Calculated properties

Calculations on vacancy-compensated Ba-doped Pca2₁ ZrO₂, Ba on 6.25% of cation sites and vacancies on 3.12% of O sites ((111) film at 0% biaxial strain, one quasi-random Zr30Ba2O62 cell, uniform polarization reversal with oxygen crossing the cation planes, through Pbcm) with r²SCAN (remark: not checked against measurements) yield a ferroelectric switching barrier of 121.5 meV per formula unit, an energy difference between the reversed and initial states at fixed dopant positions of 0.1 meV per formula unit and a P_s = ΔP/2 along the c axis of 61.6 μC cm⁻².

With HSE06 on r2SCAN+rVV10 geometries, we obtain for polar orthorhombic (Pca21) ZrO2 with Lu on 6.25% of the cation sites and compensating vacancies on 1.56% of the O sites ((111) film at 0% biaxial strain, one quasi-random Zr30Lu2O63 cell, uniform polarization reversal through the tetragonal structure) (remark: not checked against measurements) a ferroelectric switching barrier of 31.3 meV per formula unit.

With r²SCAN, we obtain for polar orthorhombic (Pca21) ZrO₂ with Sn on 6.25% of the cation sites ((111) film at 0% biaxial strain, one quasi-random Zr30Sn2O64 cell, uniform polarization reversal with the polar and spacer layers swapping roles) (remark: not checked against measurements) a ferroelectric switching barrier of 36.8 meV per formula unit, an energy difference between the reversed and initial states at fixed dopant positions of 0.0 meV per formula unit and a P_s = ΔP/2 along the c axis of 48.6 μC cm⁻².

With GGA-PBEsol, we obtain for wurtzite AlN:Hf with 6.25% cation-site substitution and 2.08% of cation sites vacant for charge compensation ((0001) film at -3% biaxial strain, one quasi-random Al44Hf3N48 cell, lowest unconstrained path found for polarization reversal in 48 formula units) (remark: not checked against measurements) a ferroelectric switching barrier of 82.8 meV per formula unit.

Calculations on wurtzite AlN co-doped with Sr (12.5% of cation sites) and Ge (12.5% of cation sites) (stress-free, one quasi-random Al36Sr6Ge6N48 cell, uniform polarization reversal through the layered hexagonal structure) with HSE06 on r2SCAN+rVV10 geometries (remark: not checked against measurements) yield a ferroelectric switching barrier of 340.6 meV per formula unit.

Calculations on calcium-doped wurtzite ZnO (8.33% of cation sites) ((0001) film at +3% biaxial strain, one quasi-random Zn44Ca4O48 cell, lowest unconstrained path found for polarization reversal in 48 formula units) with DFT-LDA (remark: not checked against measurements) yield a ferroelectric switching barrier of 42.2 meV per formula unit.

With r²SCAN, we obtain for polar orthorhombic Hf₀.₅Zr₀.₅O₂ (space group Pca2_1) with 3.12% of the cations replaced by Y and 1.56% of the anions replaced by F (stress-free, one quasi-random Zr16Hf15YO63F cell, uniform polarization reversal with oxygen crossing the cation planes, through Pbcm) (remark: not checked against measurements) a ferroelectric switching barrier of 157.1 meV per formula unit, an energy difference between the reversed and initial states at fixed dopant positions of 0.5 meV per formula unit and a P_s = ΔP/2 along the c axis of 67.5 μC cm⁻².

Calculations on polar orthorhombic (Pca21) Hf₀.₅Zr₀.₅O₂ with La on 6.25% of the cation sites and Ta on 6.25% of the cation sites ((001) film at -2% biaxial strain, one quasi-random Hf14Zr14La2Ta2O64 cell, uniform polarization reversal with the polar and spacer layers swapping roles) with r2SCAN+rVV10 (remark: not checked against measurements) yield a ferroelectric switching barrier of 47.3 meV per formula unit, an energy difference between the reversed and initial states at fixed dopant positions of -4.3 meV per formula unit and a P_s = ΔP/2 along the c axis of 57.6 μC cm⁻².